Simulation summary

DFT-r2SCAN gives a neutral vacancy on the Ti sublattice in cubic titanium monocarbide (Ti-rich) a defect formation energy of 6.8 eV.

DFT-r2SCAN predicts that a neutral Ti vacancy in TiW [Fd-3m] (Ti-rich) has a defect formation energy of 2.4 eV.

DFT-r2SCAN gives a neutral vacancy on the Pd sublattice in ErPdSn [P-62m] (1a position, fractional coordinates 0, 0, 0, palladium-rich environment) a defect formation energy of 2.1 eV.

DFT-r2SCAN predicts that a neutral vacancy on the Zr sublattice in Sn4Zr5 [P6_3/mcm] (Wyckoff site 6g, x = 0.28, y = 0, z = 0.25, zirconium-rich environment) has a defect formation energy of 2.4 eV.

r2SCAN+rVV10 gives a neutral vacancy on the Se sublattice in CuGaSeTe [Cc] (Se-rich) a defect formation energy of 2.9 eV.

DFT-r2SCAN gives a neutral vacancy on the Cr sublattice in CrNb4S8 [P6_3/mmc] (Cr-rich) a defect formation energy of 2.5 eV.

DFT-r2SCAN predicts that a neutral Ge vacancy in BaZnGe [P63/mmc] (Ge-rich) has a defect formation energy of 2.3 eV.

DFT-r2SCAN predicts that a neutral vacancy on the Zr sublattice in GePdZr [Pnma] (Zr-rich) has a defect formation energy of 4.0 eV.